r²SCAN molecular dynamics predicts that the recoil ejection of F from the surface of initially bare TiN(100), then modified (N replaced by 3 F: 5.6 per nm²) (F atom 0.02 Å below the topmost atom, with 1 F-Ti bond to the surface, recoil along the outward surface normal, 0.71 nm² cell, 0 K) (remark: not checked against measurements; the fragment may still share charge with the slab where its flight was stopped; from the kinematics of one elastic head-on hit from behind, so not a sputtering threshold) has a minimum incident He ion energy to reach the recoil threshold of 14.2 eV, a minimum incident Ne ion energy to reach the recoil threshold of 8.17 eV, a minimum incident Ar ion energy to reach the recoil threshold of 9.34 eV, a minimum incident Kr ion energy to reach the recoil threshold of 13.5 eV, a minimum incident Xe ion energy to reach the recoil threshold of 18.5 eV and a lowest primary electron energy able to impart the threshold recoil of 66.3 keV.